formula & system & functional & remark & result \\
\hline
(-111)-oriented monoclinic ZrO2 after surface hydroxylation (4.5 × 10¹⁴ OH/cm² in bridging sites) & surface Zr atom (bonded to 7 O; 1.6 Å below the adsorbate-free surface's top heavy atom) beside intact adsorbed acetone, adsorbed at an areal density of 0.75/nm² & HSE06 ΔSCF on r2SCAN+rVV10 geometries & its lab check passed, but had no case like this; its calibration, in a metal, may not carry over; a bond of the surface opens; less sure for a transition metal in a compound & BE(Zr 3d5/2) relative to E_vac of the surface prior to adsorption (single-line experimental calibration) 185.86 eV \\
pristine cobalt (0001) substrate & Zr atom (bonded to 4 Cl, and to 3 Co of the surface) of intact adsorbed ZrCl4, adsorbed at an areal density of 1.19/nm² & PBEsol ΔSCF on r2SCAN+rVV10 geometries & its lab check passed, but had no case like this; its calibration, in a metal, may not carry over; about the mean of a spin-split line; less sure for a transition metal in a compound & Zr 3d5/2 BE (vs. EF, one-point calibration to experiment) 180.07 eV \\
F-terminated Si(100)-(2×1) (one F per dimer atom) & Zr atom (in C9H17N2Zr; bonded to 2 N and 5 C, and to 2 F of the surface) of reacted ZrCp(NMe2)3 (split into C9H17FN2Zr (with F from the slab, on F) and C2H6N (on Si)), adsorbed at an areal density of 0.85/nm² & r2SCAN ΔSCF on r2SCAN+rVV10 geometries & its lab check passed, but had no case like this; its calibration, in a metal, may not carry over; other products may be lower; less sure for a transition metal in a compound & BE(Zr 3d5/2) relative to E_vac of the surface prior to adsorption (single-line experimental calibration) 186.44 eV \\
amorphous Si3N4 surface bearing 4.3 F nm⁻² and 4.3 NH nm⁻² & Zr atom (bonded to 4 Cl, and to N of the surface) of intact adsorbed ZrCl4, adsorbed at an areal density of 0.86/nm² & r2SCAN ΔSCF on r2SCAN+rVV10 geometries & its lab check passed, but had no case like this; one small patch, and a learned potential made the glass; the surface is metastable, as it has a lower form; its calibration, in a metal, may not carry over; less sure for a transition metal in a compound & BE(Zr 3d5/2) relative to E_vac of the surface prior to adsorption (single-line experimental calibration) 187.44 eV \\